formula & case & theory & remark & result \\
\hline
Ag segregated to the coincidence interface between Cu(111) and C-terminated 3C-SiC(-1-1-1) & 1 solute per 0.72 nm², 13:9 surface unit cell match, twist angle 13.9°, SiC strain -1.4% and -1.4% & DFT (r2SCAN) & not checked against measurements; an idealized interface, with no sites tried inside the SiC & solute segregation energy to the free Cu fracture surface relative to a substitutional site in bulk Cu (negative if bound) -0.58 eV \\
gas-phase reaction CoCl2(SMe2) → CoCl2 + Me2S & - & r2SCAN-D4//PBE0-D3(BJ) & this method missed its lab check & reaction enthalpy for bond cleavage at 298 K 98.9 kJ mol⁻¹ \\